- dried amorphous SiO2, with strained, exposed Si and 1.4 free OH per nm², S atom (in C2H5S; bonded to C, and to Si of the surface; accepting an H bond from O) of reacted EtSH (split into C2H5S (on Si) and H (on O)), coverage 0.69 per nm²: r²SCAN on r²SCAN+rVV10 geometries (remark: one small patch, and a learned potential made the glass; the surface is metastable, as it has a lower form; other products may be lower) ground-state partial charge on S from Bader analysis -0.75 e, q_Bader(S) with the core hole (hole charge included) -0.40 e, Bader electrons gained by the adsorbate upon core-hole creation (overestimates the charge transfer) 0.27